Simulation summary

At the DFT-PBE level, a (11-20)-oriented surface of rhombohedral PdAu in R-3m, #166 (7.2 Å slab) shows an average nearest-neighbour interatomic distance of 2.776 Å, a z_max − z_min of the slab's atomic positions of 5.680 Å and a min. internuclear distance of 2.729 Å.
At the SCAN level, orthorhombic tin monoxide in Pmn2_1, #31 shows a harmonic average of the effective mass of holes over crystal directions of 0.850 m₀.
According to HSE06@PBE, monoclinic MgGeO2 in P2_1/m, #11 has a computed band gap of 3.34 eV.
According to DFT-PBE, a Fe substitutional on Ir in tetragonal iridium oxide in P4_2/mnm, #136 (on 1 of 8 sublattice sites) has an a of 4.518 Å, a c lattice constant of 3.153 Å, an average nearest-neighbor distance at the 6-coordinate dopant site of 1.936 Å and a change in average atomic volume of -2.103 %.